First-principles data

We ran ωB97M-V/SMD//B3LYP-D4 with no outer waters on aqueous [Mo(NH2OH)(H2O)5]³⁺ (octahedral, quartet, ligand bound by 1 O on N, protonated at amine N; ligand, in any protonation state: hydroxylamine) and found that its Wiberg bond order from Mo to the ligand's O on N is 0.57, its lowest Mo–H2O bond order (Wiberg) is 0.32 and its largest Mo–water Wiberg bond order is 0.36.